At the LAK level, LaLuO3 (Pnma) (-1.2% biaxial strain in the (100) plane) shows a calculated band gap of 4.98 eV. As measured, unstrained LaLuO3 (perovskite, Pnma) has an optical gap of 5.6 eV.

According to r²SCAN, Al5 Ta1 Ti4 (P4/mmm, #123) has a unit cell dimension a of 2.813 angstrom, a cell parameter along the c axis of 20.43 angstrom, a ρ of 5.210 g/cm3 and a mean nearest-neighbour (NN) spacing of 2.813 angstrom.

At the HSE12s level, Cd2 S2 Te1 Zn1 (P3m1, #156) (uniaxial [1-100] strain of -0.75%) shows a calculated smallest direct gap of 0.518 eV.

According to GGA-PBEsol, Ba2 Ge1 O14 Si3 Zn4 (Pm, #6) has a formation enthalpy of -2.37 eV/atom.

At the GGA-PBEsol level, Pb1 Si2 (P3m1, #156) (lattice parameters set to SnSi2 values) shows an average DOS within approximately ±0.4 eV of the Fermi level of 0.139 states/eV per atom.

At the rev-vdW-DF2 level, In1 Pd8 Sn2 (C2/m, #12) shows an average DOS within approximately ±0.4 eV of the Fermi level of 0.450 states/eV per atom.

At the r²SCAN+D3(BJ) level, CaS2 (Pa-3) shows a formation enthalpy of -1.64 eV/atom.

According to PET-OMat-S (machine-learned potential), ordered Zn0.75Hg0.25Se (Cm, #8) has a formation enthalpy of -0.56 eV/atom.